Simulation summary

(101)-oriented alpha-cristobalite SiO2 with 4.9 Q3 Si-OH surface sites per nm², band of the antisymmetric Si-O stretch of O bonded to two Si (one mode per cell) at the reacting site before the step O-SiMe3* + [AlMe2(OiPr)]2 → O-Al2Me3(OiPr)2* + SiMe4 (earlier: SiMe3(NMe2) binds at O-H and loses NMe2 as HNMe2), simulation cell of 1.6 nm² | r²SCAN+rVV10 | d_avg of the bonds involved in the stretching mode: 1.626 angstrom | Cartesian spring constant between the bonded atoms along the internuclear axis: 25.6 eV/Å²